r²SCAN run on tetragonal Co₂FeMn [P4/mmm, tetragonal] finished: states at Fermi level = 0.321 per eV per atom